According to r2SCAN, 193Ir Mössbauer spectroscopy of Mg4IrPdSi2 (P-6m2, No. 187) has a quadrupole splitting ΔEQ of Ir of 1.50 mm/s, a principal component of the electric field gradient at the iridium site of 9.74 ×10²¹ V/m² and an asymmetry parameter η of the Ir EFG tensor of 0.00.
According to r2SCAN, 197Au Mössbauer spectroscopy of AuAlSn (P4/nmm, No. 129) has a quadrupole splitting ΔEQ of Au of 0.39 mm/s, a principal component of the electric field gradient at the gold site of 3.69 ×10²¹ V/m² and an asymmetry parameter η of the Au EFG tensor of 0.00.
According to r2SCAN, 193Ir Mössbauer spectroscopy of BaCuIrO5 (C2/c, No. 15) has a quadrupole splitting ΔEQ of Ir of 1.67 mm/s, a principal component of the electric field gradient at the iridium site of 9.79 ×10²¹ V/m² and an asymmetry parameter η of the Ir EFG tensor of 0.81.
According to r2SCAN, the 193Ir Mössbauer spectrum of Zr2TiIr2In3 (Amm2) has a quadrupole splitting ΔEQ of Ir of 3.39 mm/s, a principal component of the electric field gradient at the iridium site of 21.8 ×10²¹ V/m² and an asymmetry parameter η of the Ir EFG tensor of 0.23.